| Formula | Space group | Case | Theory | Hg–neighbour distance averaged over the 4 closest atoms [Å] |
|---|---|---|---|---|
| ordered Cd0.5Hg0.5S0.75Se0.25 | Pmm2 | 2:2 superlattice | PBE | 2.625 |